DFT results

HfSn$_{6}$Te$_{8}$ (R-3, No. 148) was studied in r2SCAN+rVV10, where its calculated density equals 6.01 g/cc, its formation energy with respect to competing phases equals 99 meV/atom and its cohesion energy equals 3.49 eV per atom. Within r²SCAN, Sr$_{3}$Co$_{2}$O$_{4}$Cl$_{2}$ (I4/mmm, No. 139) is found to have a calculated density of 4.80 g/cc, a formation energy with respect to competing phases of 44 meV/atom and a cohesion energy of 4.90 eV per atom. Within r²SCAN, half-Heusler MgCuSb is found to have a calculated density of 5.89 g/cc, a formation energy with respect to competing phases of -52 meV/atom, a cohesion energy of 3.05 eV per atom and a DOS at E$_{F}$ of 0.11 per eV per atom. Within r2SCAN+rVV10, Al2CS (P-4m2) is found to have a calculated density of 2.69 g/cc and a cohesion energy of 5.25 eV per atom. NbNi9Sn2 (P4/mmm) was studied in r²SCAN, where its calculated density equals 9.60 g/cc, its formation energy with respect to competing phases equals 1 meV/atom, its cohesion energy equals 4.75 eV per atom and its DOS at E$_{F}$ equals 0.35 per eV per atom. Within r²SCAN, Sc2ZrN3 (C2/m) is found to have a calculated density of 5.33 g/cc, a formation energy with respect to competing phases of 1 meV/atom, a cohesion energy of 6.82 eV per atom and a DOS at E$_{F}$ of 0.19 per eV per atom. Within r2SCAN+U, Li4FeNbW2O12 (P1) is found to have a calculated density of 5.97 g/cc and a formation energy with respect to competing phases of 26 meV/atom. Within r²SCAN, CaAl$_{2}$As$_{2}$O$_{7}$ (R-3c, No. 167) is found to have a calculated density of 3.44 g/cc, a formation energy with respect to competing phases of 5 meV/atom and a cohesion energy of 5.42 eV per atom. Zr$_{6}$Co$_{2}$N (C2/m, No. 12) was studied in r²SCAN, where its calculated density equals 6.98 g/cc, its formation energy with respect to competing phases equals 21 meV/atom, its cohesion energy equals 5.96 eV per atom and its DOS at E$_{F}$ equals 0.76 per eV per atom. YTiO$_{3}$F (C2/m, No. 12) was studied in r²SCAN, where its calculated density equals 4.16 g/cc, its formation energy with respect to competing phases equals 38 meV/atom and its cohesion energy equals 6.78 eV per atom. YTh$_{3}$ (C2/m, No. 12) was studied in r²SCAN, where its calculated density equals 10.12 g/cc, its formation energy with respect to competing phases equals 45 meV/atom, its cohesion energy equals 5.44 eV per atom and its DOS at E$_{F}$ equals 1.34 per eV per atom. TmGaTe$_{2}$ (R-3m, No. 166) was studied in r2SCAN+rVV10, where its calculated density equals 6.86 g/cc and its formation energy with respect to competing phases equals 95 meV/atom. Within r²SCAN, HfTaB$_{2}$ (Amm2, No. 38) is found to have a calculated density of 13.18 g/cc, a formation energy with respect to competing phases of 10 meV/atom, a cohesion energy of 7.51 eV per atom and a DOS at E$_{F}$ of 0.30 per eV per atom. InAsO$_{3}$ (R3m, No. 160) was studied in r2SCAN+rVV10, where its calculated density equals 5.14 g/cc, its formation energy with respect to competing phases equals 50 meV/atom and its cohesion energy equals 4.38 eV per atom. Ba12MgAu7 (R-3) was studied in r²SCAN, where its calculated density equals 5.83 g/cc, its formation energy with respect to competing phases equals 42 meV/atom, its cohesion energy equals 3.05 eV per atom and its DOS at E$_{F}$ equals 0.93 per eV per atom. In experiments on ScAl3 (Pm-3m), the density is 3.032 g/cm³ (X-ray density). Within r2SCAN+rVV10, L12 scandium trialuminide is found to have a calculated density of 3.08 g/cc, a cohesion energy of 4.35 eV per atom and a DOS at E$_{F}$ of 0.296 per eV per atom. Within r2SCAN+U, BaCrF$_{5}$ (P2$_{1}$2$_{1}$2$_{1}$, No. 19) is found to have a calculated density of 4.83 g/cc and a formation energy with respect to competing phases of -77 meV/atom. epsilon-tricopper antimonide (Pmmn, No. 59) was studied in r²SCAN, where its calculated density equals 8.87 g/cc, its formation energy with respect to competing phases equals 100 meV/atom, its cohesion energy equals 3.45 eV per atom and its DOS at E$_{F}$ equals 0.26 per eV per atom. Within r2SCAN+rVV10, Mg$_{2}$HgCdS$_{4}$ (P-4m2, No. 115) is found to have a calculated density of 4.27 g/cc, a formation energy with respect to competing phases of 44 meV/atom and a cohesion energy of 3.31 eV per atom. Within r²SCAN, Zn$_{3}$BeSe$_{4}$ (I-42m, No. 121) is found to have a calculated density of 5.10 g/cc, a formation energy with respect to competing phases of 9 meV/atom and a cohesion energy of 3.15 eV per atom. Ta3S4 (P63/m) was studied in r²SCAN, where its calculated density equals 8.30 g/cc, its formation energy with respect to competing phases equals 21 meV/atom, its cohesion energy equals 6.24 eV per atom and its DOS at E$_{F}$ equals 0.44 per eV per atom. Within r²SCAN, K$_{3}$AlTe$_{3}$ (P2$_{1}$/c, No. 14) is found to have a calculated density of 3.26 g/cc, a formation energy with respect to competing phases of -53 meV/atom and a cohesion energy of 2.98 eV per atom. Within r²SCAN, MgOsO$_{4}$ (Cmmm, No. 65) is found to have a calculated density of 7.12 g/cc, a formation energy with respect to competing phases of 5 meV/atom and a cohesion energy of 5.26 eV per atom. Within r²SCAN, MnFe$_{6}$Ga$_{6}$ (R-3m, No. 166) is found to have a calculated density of 7.55 g/cc, a formation energy with respect to competing phases of 211 meV/atom, a cohesion energy of 3.65 eV per atom and a DOS at E$_{F}$ of 0.36 per eV per atom.